Formula; System; Functional; Remark; In 1s binding energy shift without final-state effects, relative to the In average in the defect-free film [eV]; Initial-state In 1s core-level binding energy shift relative to the same atom in the defect-free structure [eV]
glassy InGaZnO4; "In atom (bonded to 5 O; 3.80 Å from the defect) at an O vacancy (charge +2; the missing O was bonded to 1 In, 1 Ga and 2 Zn; nearest metals Ga at 2.0 Å, Zn at 2.1 Å, Zn at 2.2 Å, In at 2.4 Å and Ga at 3.5 Å)"; r2SCAN meta-GGA; "not checked against measurements; a learned potential made the glass; without the cell's charged background, about 0.2 eV higher per unit of positive charge; with the core hole its sign may differ"; 0.40; 0.53